Simulation summary

crystal; space group; system; functional; remark; result
ErCuAl; P-62m; -; r2SCAN; -; "shear modulus 46.8 GPa; Young's modulus 120 GPa; Poisson ratio 0.28; density 7.76 g/cm³; hydrostatic bulk modulus 93.1 GPa; universal anisotropy index 0.98"
monoclinic Na2Ag3OsO6; C2/m; -; r2SCAN; -; electron effective mass 1.00 electron masses
orthorhombic NaSi3As3; Pbam; -; r2SCAN; -; "energy above hull 0.0 meV/atom; cohesive energy 3.66 eV/atom; density 3.33 g/cm³"
trigonal BaSrZn2Ge2; P-3m1; -; r2SCAN; -; mean interband ε2 from 800 to 2500 nm 11
monoclinic Fr2GeS3; C2/m; -; r2SCAN+rVV10; -; "energy above hull 0.0 meV/atom; density 4.87 g/cm³; formation energy with spin-orbit coupling -1.118 eV/atom"
orthorhombic La12Ga5Al; Immm; -; r2SCAN; -; "mean Bader charge (La) 0.83 e; mean Bader charge (Ga) -1.60 e; mean Bader charge (Al) -1.99 e"
orthorhombic Y3MgC3; Pmma; -; r2SCAN+rVV10; -; "electrons per atom (filled shells, Y 4d) 2.0; band centre from the Fermi level (filled shells, Y 4d) -2.46 eV; electrons per atom (filled shells, C 2p) 3.2; band centre from the Fermi level (filled shells, C 2p) -3.54 eV"
rhombohedral GdGaO3; R-3c; -; r2SCAN; -; "Neel temperature 5.6 K; mean field temperature 7.6 K; Curie Weiss temperature -6.5 K; magnon bandwidth 0.60 meV; fastest magnon speed 0.21 km/s; slowest magnon speed 0.15 km/s"
hexagonal Ca5Pt3; P63/mcm; -; r2SCAN; -; volume 24.9 Å³ per atom
cubic Sc3NiAl2C; Fd-3m; -; r2SCAN; -; "mean Bader basin volume (Sc) 11.2 Å³; mean Bader basin volume (Ni) 24.5 Å³; mean Bader basin volume (Al) 16.4 Å³; mean Bader basin volume (C) 19.4 Å³"
cubic SrYB12; Fm-3m; -; r2SCAN; -; "mean Bader basin volume (Sr) 16.2 Å³; mean Bader basin volume (Y) 15.4 Å³; mean Bader basin volume (B) 9.1 Å³"
monoclinic PtGaS; P21; -; r2SCAN shifted to the HSE06 gap; -; "refractive index at 589 nm (at 16° from c) 3.29; refractive index at 589 nm (at 41° from a) 4.11; refractive index at 589 nm (along b) 4.32"
CaGa2I8; C2/m; -; r2SCAN+rVV10; elastically unstable; "elastic constant (C11) 14.9 GPa; elastic constant (C12) 9.6 GPa; elastic constant (C13) 5.8 GPa; elastic constant (C22) 9.0 GPa; elastic constant (C23) 5.9 GPa; elastic constant (C33) 23.0 GPa"
Zr4NSe5; C2/m; -; r2SCAN; -; "colour CIELAB (L*) 73; colour CIELAB (a*) -4; colour CIELAB (b*) 9; colour CIELAB (C*) 10"
monoclinic K2NaCu2Cl6; C2/m; -; r2SCAN+U+rVV10; -; "states at the Fermi level per eV per atom of its element (Cu 3d) 1.42; states at the Fermi level per eV per atom of its element (Cl 3p) 0.33"
triclinic La3Y5O12; P1; -; r2SCAN shifted to the HSE06 gap; -; "refractive index at long wavelengths 1.92; electronic permittivity 3.67; refractive index at 589 nm 1.95; birefringence at long wavelengths 0.004; birefringence at 589 nm 0.004; Abbe number 40"
Ce2MnO2S2; C2/m; -; r2SCAN; -; "energy above hull 55 meV/atom; cohesive energy 5.94 eV/atom; density 5.55 g/cm³"
tetragonal PrAlGe; I41md; -; r2SCAN; -; "wavelength (dip in reflectance) 420 nm; reflectance (dip in reflectance) 42 %"
orthorhombic Sr2NiHfS5; Cmc21; -; r2SCAN shifted to the HSE06 gap; -; "refractive index at 589 nm (along a) 3.09; refractive index at 589 nm (along b) 2.71; refractive index at 589 nm (along c) 2.62"
monoclinic Na2RhH2F8; C2/m; -; r2SCAN shifted to the HSE06 gap; -; "calculated onset above band gap 0.08 eV; onset of direct absorption at 10 per μm 4.95 eV; direct absorption at 589 nm 0.00 per μm; efficiency of an ideal solar cell 0.5 μm thick by direct absorption 3.4 %"
tetragonal BaRh2SnGe; I4mm; -; r2SCAN; -; "shear modulus 37.3 GPa; Young's modulus 93.6 GPa; Poisson ratio 0.25; density 7.74 g/cm³; hydrostatic bulk modulus 55.2 GPa; universal anisotropy index 1.5"
orthorhombic SnAtBr; Pnma; 119Sn Mössbauer resonance; r2SCAN+rVV10; -; "isomer shift against CaSnO3 or SnO2 (Sn) 3.80 mm/s; quadrupole splitting (Sn) 0.56 mm/s; field gradient Vzz (Sn) -6.29 ×10²¹ V/m²; field gradient's asymmetry (Sn) 0.71"
tetragonal MgIrGa5; P4/mmm; -; r2SCAN; -; volume 16.9 Å³ per atom
rhombohedral K2PbTeO6; R3; -; r2SCAN shifted to the HSE06 gap; -; "onset of direct absorption at 1 per μm 3.80 eV; calculated onset above band gap 0.69 eV; onset of direct absorption at 10 per μm 4.11 eV; direct absorption at 589 nm 0.00 per μm; efficiency of an ideal solar cell 0.5 μm thick by direct absorption 1.1 %"
monoclinic Tl3Sr2UTe6; C2/m; -; r2SCAN+rVV10; -; sizes of spin moments (with spin-orbit coupling, U) 1.58 μB
trigonal CaMgAu2Al2; P-3m1; -; r2SCAN; -; volume 20.2 Å³ per atom
rhombohedral K2PbMnBr6; R-3; -; r2SCAN+U+rVV10; -; "nearest neighbours (Mn–Br) 2.69 Å; nearest neighbours (Pb–Br) 3.00 Å; nearest neighbours (K–Br) 3.24 Å"
orthorhombic KCeAuSe3; Cmcm; -; r2SCAN+rVV10; -; "band centre from the valence band top (filled shells, Au 5d) -3.70 eV; electrons per atom (filled shells, Se 4p) 4.6; band centre from the valence band top (filled shells, Se 4p) -2.18 eV"
hexagonal MgAg2Ga; P63/mmc; -; r2SCAN; -; volume 18.3 Å³ per atom
trigonal PrPm2N3; P-3m1; -; r2SCAN; -; formation energy -1.61 eV per atom
trigonal Sr2(BO3)Br; P-3m1; -; r2SCAN; -; volume 18.1 Å³ per atom
tetragonal Li2CdNpF8; I-4; -; r2SCAN+U; -; formation energy -3.35 eV per atom